## KAuO2 [Cmcm], neutral Li interstitial, 48-atom cell
r²SCAN results
maximum displacement of a host atom from its unrelaxed position: 0.439 angstrom

## lithium thallium chloride LiTlCl4 [C2/m, #12], neutral lithium interstitial, simulation box of 36 atoms
r2SCAN+D3(BJ) results
maximum displacement of a host atom from its unrelaxed position: 0.675 angstrom

## ordered Hf0.5Zr0.25Ti0.25Se2 [P3m1, #156], neutral fluorine at an interstitial site, simulation box of 36 atoms
r2SCAN+D3(BJ) results
maximum displacement of a host atom from its unrelaxed position: 0.524 angstrom

## strontium magnesium titanium oxide SrMg2Ti2O7 [Imm2, #44], neutral strontium interstitial, simulation box of 24 atoms
r²SCAN results
maximum displacement of a host atom from its unrelaxed position: 1.229 angstrom

## S1 Se2 Sr3 [P-3m1, #164], neutral sulfur interstitial, simulation box of 24 atoms
HSE06 results
maximum displacement of a host atom from its unrelaxed position: 0.987 angstrom

## ordered Cd0.375Hg0.125Zn0.5S [Pm, #6], neutral fluorine at an interstitial site, simulation box of 32 atoms
r²SCAN results
maximum displacement of a host atom from its unrelaxed position: 0.262 angstrom

## Ca-Pd compound Ca3Pd2 [P4/mbm, #127], neutral nitrogen at an interstitial site, simulation box of 30 atoms
r²SCAN results
maximum displacement of a host atom from its unrelaxed position: 0.423 angstrom

## barium iron tin oxide Ba3FeSn2O9 [P-3m1, #164], neutral oxygen interstitial, simulation box of 30 atoms
r²SCAN results
maximum displacement of a host atom from its unrelaxed position: 0.651 angstrom

## S2 Se1 Zn3 [P3m1, #156], neutral sulfur interstitial, simulation box of 24 atoms
r²SCAN results
maximum displacement of a host atom from its unrelaxed position: 1.369 angstrom

## Pd4GeSe8 [R-3m], neutral H interstitial, 26-atom cell
r²SCAN results
maximum displacement of a host atom from its unrelaxed position: 0.558 angstrom

## ordered Hf0.25Zr0.75P [P3m1, #156], neutral phosphorus interstitial, simulation box of 32 atoms
r²SCAN results
maximum displacement of a host atom from its unrelaxed position: 0.231 angstrom

## barium titanium tin oxide Ba2TiSnO6 [Amm2, #38], neutral tin interstitial, simulation box of 30 atoms
r²SCAN results
maximum displacement of a host atom from its unrelaxed position: 0.898 angstrom